Computed values

HSE06 on r2SCAN+rVV10 geometries gives the P21/c monoclinic phase of HfO2 with La dopants at 12.5% of cation sites and charge-neutralizing O vacancies at 3.12% of sites (epitaxially strained to the (001) plane of the polar phase at -2% biaxial strain, in its own lowest-energy orientation, single Hf28La4O62 SQS) (remark: not checked against measurements; the polar phase is strongly distorted) a highest filled level relative to the polar Pca21 film's (aligned at the anions) of -0.15 eV and a lowest empty level relative to the polar Pca21 film's (aligned at the anions) of -0.33 eV.

HSE06 on r2SCAN+rVV10 geometries predicts that antipolar orthorhombic (Pbca) HfO2 with Ti on 12.5% of the cation sites (clamped to the polar phase's (111) plane at 0% biaxial strain, in its own lowest orientation, one quasi-random Hf28Ti4O64 cell) (remark: not checked against measurements) has a highest filled level relative to the polar Pca21 film's (aligned at the anions) of -0.10 eV and a lowest empty level relative to the polar Pca21 film's (aligned at the anions) of -0.10 eV.

HSE06 on r2SCAN+rVV10 geometries predicts that Ce:HfO2 in the non-polar Pbcn phase, 12.5% Ce on cation sites (epitaxially strained to the (111) plane of the polar phase at +2% biaxial strain, in its own lowest-energy orientation, single Hf28Ce4O64 SQS) (remark: not checked against measurements) has a highest filled level relative to the polar Pca21 film's (aligned at the anions) of -0.24 eV and a lowest empty level relative to the polar Pca21 film's (aligned at the anions) of -0.11 eV.

HSE06 on r2SCAN+rVV10 geometries predicts that the P21/c monoclinic phase of Hf0.5Zr0.5O2 with Gd dopants at 12.5% of cation sites and charge-neutralizing O vacancies at 3.12% of sites (epitaxially strained to the (111) plane of the polar phase at +2% biaxial strain, in its own lowest-energy orientation, single Hf14Zr14Gd4O62 SQS) (remark: not checked against measurements; the polar phase is strongly distorted; 4f levels left out) has a highest filled level relative to the polar Pca21 film's (aligned at the anions) of -0.16 eV and a lowest empty level relative to the polar Pca21 film's (aligned at the anions) of -0.21 eV.